Computed values

- H$_{2}$O$_{2}$ on unpassivated In$_{0.5}$Ga$_{0.5}$As(110), molecular adsorption, coverage 0.69 nm⁻²: r2SCAN+rVV10 (remark: this method missed its lab check; the alloy is an ordered stand-in; at best metastable, as a reacted form is lower in r2SCAN+rVV10) ΔE$_{ads}$ (negative means binding) -0.91 eV
- Zn substituting for Cu at the coincidence interface of Al-terminated θ-CuAl2(001) with TiN(001), one solute atom per 0.72 nm², matched at 1:4 surface cells, rotated by 0°, TiN strained by 0.3% and 0.3%: PBEsol (remark: not checked against measurements; an idealized interface, with no sites tried inside the TiN) segregation energy at the most stable site, relative to a substitutional site in bulk CuAl$_{2}$ (negative = favorable segregation) 0.17 eV